Calculated properties

compound & symmetry & method & formation energy [eV/atom] \\
\hline
Ag$_{2}$ZnSn & No. 123 & DFT-r2SCAN & 0.10 \\